1. Sb4S3Te3 (C2/m): PBE+D3(BJ) formation energy per atom -0.2 eV per atom
2. WMoSTe3 (Pmc21): LDA (remark: doubtful: it includes the strain energy of another functional's geometry) formation energy per atom -0.4 eV per atom
3. hexagonal LiMg$_{2}$ (P6$_{3}$/mmc, no. 194): PBE formation energy per atom 0.0 eV per atom
4. tetragonal Ge$_{2}$LaNi$_{2}$ (I4/mmm, no. 139): PBEsol formation energy per atom -0.7 eV per atom
5. rhombohedral Al$_{4}$Ga$_{2}$InO$_{12}$Y (R3, no. 146): AM05 (remark: doubtful: it includes the strain energy of another functional's geometry) formation energy per atom -2.5 eV per atom
6. HfO2 (C2/m): PBE formation energy per atom -3.5 eV per atom [measured: HfO2 (monoclinic, P21/c): formation enthalpy -1144.7 kJ/mol (298 K)]
7. HfS$_{2}$SeSnTe, freestanding sheet: PBE formation energy per atom -0.8 eV per atom
8. rhombohedral AlInN$_{2}$ (R3m, no. 160): LDA (remark: doubtful: it includes the strain energy of another functional's geometry) formation energy per atom -0.8 eV per atom
9. TiSn2S2Se4 (P3m1): optB88-vdW (remark: doubtful: it includes the strain energy of another functional's geometry) formation energy per atom -0.7 eV per atom
10. anti-CdI2-type Ag$_{2}$F: LDA (remark: doubtful: it includes the strain energy of another functional's geometry) formation energy per atom -0.7 eV per atom [measured: formation enthalpy -212 kJ/mol, or -0.732 eV/atom]
11. BaSc2B2O7 (R32): PBEsol formation energy per atom -3.0 eV per atom
12. tetragonal SiZr$_{2}$ (I4/mcm, no. 140): PBE (remark: doubtful: it includes the strain energy of another functional's geometry) formation energy per atom -0.8 eV per atom [measured: formation enthalpy -208.5 kJ/mol (tetragonal)]